Relaxed structures from a DFT study of one C atom on free-standing pristine graphene

They can include metastable forms, forms that only their symmetry keeps from distorting, and reference structures, such as a clean host or a free molecule. Many lattices were held, and may come from another functional. Learned potentials proposed many of the starting structures, and made any amorphous part.

A sheet (73 C atoms), relaxed in r2SCAN+rVV10:
73
Lattice="14.7365 0 0 -7.3683 12.7622 0 0 0 14" pbc="T T F"
C 3.686 4.965 6.047
C 2.457 5.673 6.04
C 2.453 7.089 6.04
C 1.223 7.797 6.048
C 6.141 0.708 6.116
C 4.913 1.419 6.11
C 7.37 1.417 6.132
C 2.461 2.839 6.103
C 4.914 2.839 6.087
C 7.37 2.837 6.123
C 3.689 3.548 6.07
C 6.142 3.548 6.091
C 8.595 3.545 6.144
C 1.236 3.55 6.095
C -1.229 4.958 6.131
C 1.229 4.966 6.06
C 6.141 4.964 6.083
C 8.596 4.964 6.123
C 11.051 4.964 6.145
C -2.46 5.671 6.126
C 0 5.671 6.076
C 4.913 5.675 6.06
C 7.369 5.674 6.104
C 9.822 5.673 6.127
C -2.459 7.088 6.104
C -0.003 7.087 6.06
C 4.91 7.091 6.077
C 7.369 7.091 6.126
C 9.824 7.089 6.127
C -3.686 7.798 6.123
C -1.232 7.798 6.083
C 3.68 7.796 6.06
C 6.139 7.804 6.132
C 8.595 7.798 6.145
C -3.685 9.217 6.143
C -1.232 9.215 6.091
C 1.22 9.214 6.071
C 3.674 9.212 6.096
C -2.46 9.925 6.123
C -0.004 9.924 6.088
C 2.449 9.923 6.104
C -2.461 11.345 6.132
C -0.003 11.343 6.112
C -1.231 12.054 6.116
C 3.687 0.712 6.15
C 8.596 0.708 6.173
C 2.461 1.424 6.171
C 9.825 1.418 6.234
C 0.012 2.842 6.182
C 9.823 2.836 6.197
C -1.229 3.55 6.207
C 11.048 3.547 6.196
C 6.138 9.212 6.208
C 8.598 9.215 6.195
C -4.913 9.926 6.196
C 4.898 9.92 6.184
C -4.915 11.344 6.233
C 2.448 11.338 6.173
C 1.222 12.05 6.152
C -3.686 12.054 6.172
C 1.235 0.726 6.29
C 11.053 0.712 6.344
C 0.038 1.448 6.313
C 12.275 2.841 6.268
C 7.372 9.921 6.268
C 4.872 11.314 6.314
C -6.143 12.05 6.342
C 3.675 12.036 6.292
C 12.259 1.436 6.398
C 7.387 11.326 6.397
C 13.533 0.769 6.638
C 6.113 11.993 6.638
C 13.508 0 7.96

A sheet (73 C atoms), relaxed in r2SCAN+rVV10:
73
Lattice="14.7365 0 0 -7.3683 12.7622 0 0 0 14" pbc="T T F"
C 11.059 4.98 6.046
C 9.832 5.685 6.044
C 6.148 0.723 6.142
C 8.603 0.721 6.146
C 7.376 1.43 6.125
C 9.835 1.43 6.146
C 4.919 2.848 6.14
C 7.375 2.848 6.1
C 9.833 2.851 6.088
C 12.288 2.861 6.102
C -1.221 3.567 6.11
C 3.689 3.557 6.148
C 6.148 3.556 6.108
C 8.605 3.557 6.073
C 11.058 3.563 6.067
C -1.22 4.985 6.081
C 1.235 4.98 6.128
C 3.69 4.976 6.135
C 6.148 4.974 6.101
C 8.603 4.974 6.054
C -2.449 5.691 6.055
C 0.006 5.691 6.104
C 2.465 5.688 6.137
C 4.919 5.684 6.128
C 7.374 5.679 6.078
C -2.45 7.108 6.069
C 0.006 7.109 6.112
C 7.375 7.098 6.105
C 9.833 7.101 6.059
C -3.679 7.814 6.079
C -1.221 7.816 6.099
C 1.235 7.816 6.148
C 8.603 7.803 6.092
C -3.681 9.234 6.133
C -1.222 9.234 6.123
C -2.449 9.943 6.137
C 0.006 9.942 6.147
C -1.22 12.068 6.147
C 3.691 0.724 6.204
C 11.056 0.727 6.216
C 2.462 1.431 6.237
C 4.92 1.433 6.159
C 12.288 1.447 6.187
C 0.005 2.86 6.175
C 2.462 2.851 6.182
C 1.235 3.565 6.161
C 2.465 7.107 6.155
C 4.919 7.099 6.163
C 3.692 7.814 6.189
C 6.149 7.805 6.174
C 1.235 9.232 6.168
C 3.693 9.233 6.248
C 8.602 9.217 6.174
C -4.902 9.938 6.202
C 2.463 9.94 6.218
C -2.447 11.359 6.157
C 0.006 11.359 6.151
C 2.459 11.357 6.215
C -3.673 12.07 6.2
C 1.233 12.068 6.167
C 1.237 0.721 6.338
C 13.51 0.771 6.309
C -0.003 1.448 6.286
C 6.157 9.217 6.285
C 4.918 9.944 6.346
C 7.381 9.893 6.301
C -4.899 11.36 6.264
C 3.685 12.066 6.278
C 4.895 11.35 6.4
C -6.108 12.076 6.39
C 7.414 11.306 6.624
C 6.111 12.12 6.629
C 6.769 11.711 7.956
